| Compound | Space group | System | Method | Result |
|---|---|---|---|---|
| tantalum tungsten carbide Ta<sub>3</sub>WC<sub>4</sub> | C2/c, No. 15 | - | DFT-LDA | atomic volume 11 Å³ per atom |
| Ti3NiSi4 | Pm | at 2.5 GPa | DFT (PBE) | calculated band gap 0.0 eV |
| AlB5N6 | P31m | - | DFT (PBE) | lattice constant a 4.613 Å; unit cell dimension c 4.325 Å; volumetric mass density 3.439 g/cm^3; average nearest-neighbour interatomic distance 1.595 Å |
| copper cobalt germanide CuCo<sub>2</sub>Ge<sub>2</sub> | Pmma, No. 51 | (100) in-plane biaxial strain of +0.8% | DFT (PBE) | average DOS within approximately ±0.2 eV of the Fermi level 0.580 states/eV per atom; spin polarization around the Fermi energy -10.72 %; largest atomic spin magnetic moment 0.400 Bohr magnetons; E<sub>strained</sub> − E<sub>unstrained</sub> 1.575 meV per atom; average in-plane normal stress (+ tensile, − compressive) 2.442 GPa |